HSE run on wurtzite CdSe, Ti in an interstitial position (remark: this charge state isn't settled) finished: shortest Ti–Se bond length, q = +3 = 2.61 angstrom, shortest Ti–Se bond length, q = +2 = 2.84 angstrom
r²SCAN+rVV10 run on monoclinic As2Se3 in P21/c, Ti atom occupying an As lattice site, on the 4e site with 3 Se neighbours at a mean 2.42 Å (remark: this charge state isn't settled) finished: shortest Ti–Se bond length, q = +1 = 2.36 angstrom, displacement of Ti from the lattice site in charge state +1 = 0.49 angstrom, shortest Ti–Se bond length, q = 0 = 2.42 angstrom, displacement of Ti from the lattice site in charge state 0 = 0.41 angstrom, shortest Ti–Se bond length, q = -2 = 2.44 angstrom, displacement of Ti from the lattice site in charge state -2 = 0.63 angstrom
HSE run on alpha-GeSe in Pnma, Ti in an interstitial position (remark: this charge state isn't settled) finished: shortest Ti–Se bond length, q = +3 = 2.53 angstrom, shortest Ti–Se bond length, q = +2 = 2.46 angstrom, shortest Ti–Ge bond length, q = 0 = 2.59 angstrom